Calculated properties

ωB97X-D3(BJ) gives the gas-phase protolysis RuCl2(CO)3 + HI → RuClI(CO)3 + HCl a Ru–I internuclear separation for the new bond in the first-listed product of 2.60 Å, a Mayer bond order (MBO) of the newly formed Ru–I bond in the first product of 1.02, a Hirshfeld charge of Ru in the first product of 0.34 e, a length of the newly formed H–Cl bond in the second product of 1.28 Å and a H–Cl Mayer bond order in the second product (new bond) of 0.99.